Computed values

Compound & Space group & System & Theory & Remark & Result & experimental value \\
\hline
NbZrTa$_2$N$_4$ & Pmm2, #25 & - & DFT (PBEsol) & - & K$_0$ 328 GPa & - \\
Bi2Te3 & C2/m & - & rVV10 & - & frequency of the highest optical mode at Γ in the computed cell 132.9 cm-1 & - \\
YPdCu$_4$ & R3m, #160 & - & r2SCAN+SOC & - & mean atomic volume 15.0 Å³ per atom & - \\
BaGe2 & P-3m1 & - & hybrid DFT (HSE06) & without LO-TO splitting & ω$_{max}$(Γ) 220 cm-1 & - \\
VNIF$_3$ & P-1, #2 & - & PET-MAD-S 1.6+D3(BJ) (machine-learned potential) & - & enthalpy of formation -1.89 eV per atom & - \\
ZnMgPtSb & F-43m & on the lattice of LiMgPtSb & DFT (LDA) & - & average DOS within approximately ±0.2 eV of the Fermi level 0.441 states/eV per atom; Fermi-surface average of v$_F$ 7.656 10⁵ m/s & - \\
MAX-phase Ta$_2$GaC & - & -1.2% [1-100] uniaxial strain & OFR2 & - & average DOS within approximately ±0.2 eV of the Fermi level 0.374 states/eV per atom & - \\
MoRh$_2$ & Cmcm, #63 & - & SevenNet-l3i5 (machine-learned potential) & without LO-TO splitting & ω$_{max}$(Γ) 200 cm-1 & - \\
InGaZnO$_4$ & R3m, #160 & - & r2SCAN+D3(BJ) & - & softest optical mode frequency at q = 0 (negative if unstable) 89.94 cm-1; ε$_∞$ (isotropic average) 4.059; n$_{avg}$ (long-wavelength limit, mean over directions) 2.015 & InGaZnO4 (phase not stated): electronic permittivity = 3.6 \\
BaCa$_3$H$_4$N$_4$ & I4mm, #107 & - & PBE0 & doubtful: it includes the strain energy of another functional's geometry & ΔE$_{mix}$ vs. I4mm BaHN and I4mm CaHN 52.76 meV/atom & - \\
MgZn$_5$CdTe$_7$ & Cm, #8 & - & DFT (PBEsol) & - & computed minimum direct energy gap 1.209 eV & - \\
Cu$_6$InSn & P-6m2, #187 & - & GAM & - & mean atomic volume 14.9 Å³ per atom & - \\